First-principles data

At the HSE06 level, tetragonal Rb2PdH2 (I4/mmm, No. 139) shows an energy of formation of -0.3 eV per atom. According to r2SCAN+U, CsFeSi2O6 (P1) has an energy of formation of -2.6 eV per atom. According to r2SCAN+U+rVV10, tetragonal RbCoO2 (I-42d, No. 122) has a largest atomic moment of 2.73 μB, a magnetisation of 0.00 T and a lead of parallel spins over the best other order of -307 meV per magnetic atom. According to r2SCAN, orthorhombic CoAu2Ga6 (Immm, No. 71) has a volume of 17 Å³ per atom.